Simulation summary

| Compound | Space group | Case | Theory | Remark | Result |
|---|---|---|---|---|---|
| V3Mo5 | Im-3m | - | GGA-PBEsol | - | enthalpy of formation -0.12 eV atom⁻¹ |
| GaAlPAs | Pmm2 | under 1.5 GPa | M08-SO | - | theoretical E_gap 3.52 eV |
| Ga2Al3P5 | Cm | under uniaxial strain of -0.75% in the [100] direction | GGA-PBEsol | - | cell volume per atom 20.2 Å³ per atom |
| AgCuZn4 | C2/m | -4.5% (100) biaxial strain | HSE06 hybrid DFT | doubtful: it relaxed to a cell whose proportions differ from the given one's by over 8% | density of states within about 0.2 eV of the Fermi energy 0.185 states/eV per atom; strain energy per atom 11.58 meV per atom; avg. in-plane stress (+ = tension) -1.901 GPa |
| Ti2WCr2Mo | C2/m | - | GGA-PBEsol | doubtful: it includes the strain energy of another functional's geometry | enthalpy of formation -0.02 eV atom⁻¹ |
| D022 TaPd3 | I4/mmm | - | LDA (VWN) | - | density of states within about 0.2 eV of the Fermi energy 0.370 states/eV per atom; mean carrier speed at the Fermi energy 5.190 10⁵ m/s |
| LaAlTa2O8 | I-4 | - | SevenNet-l3i5 (machine-learned potential) | without LO-TO splitting | highest-frequency Γ mode without LO–TO splitting 813 1/cm |
| SnZnSe2 | P4/mmm | - | r2SCAN meta-GGA | - | ρ 6.154 g/cm3; mean distance to the closest neighbouring atom 2.837 Å; cell length a 4.033 Å; c 5.674 Å; ⟨d⟩ from the Zn site to its 6 NNs 2.847 Å |
| In3GaTeSe2S | P1 | - | rev-vdW-DF2 | doubtful: the gap is so narrow that the bands may be inverted | electron effective mass 0.09 m0 |
| RuCo2PdNi4 | P-4m2 | - | GGA-PBEsol | - | magnetic moment per atom 0.62 μB/atom |
| MgZn3Hg2Te6 | C2 | +1.6% (001) biaxial strain | GLLB-SC | - | theoretical smallest valence-to-conduction band gap at the same k-point 1.079 eV |
| Lu4AsTe3 | Cmmm | under 1 GPa | r2SCAN meta-GGA | - | cell volume per atom 26.1 Å³ per atom |
| HfPt2Se3Te3 | Cm | - | rev-vdW-DF2 | - | cell volume per atom 25.6 Å³ per atom |
| NaBaLaBr6 | P3 | - | MACE-MPA-0 (machine-learned potential) | - | cell volume per atom 31.3 Å³ per atom |
| MnPt3 | P63/mmc | on the lattice of MnFe3 | PET-OMat-S (machine-learned potential) | - | stiffness matrix element C44 260.9 GPa; isotropic Poisson ratio (VRH) 0.377; polycrystalline P-wave velocity 7.688 km s⁻¹; transverse wave speed cT in a polycrystalline solid 3.419 km s⁻¹; Debye temperature derived from elastic moduli 529.5 K |
| NbAl4 | I4/m | - | optB88-vdW | - | lowest zone-center optical phonon frequency (negative if imaginary) 177.0 1/cm |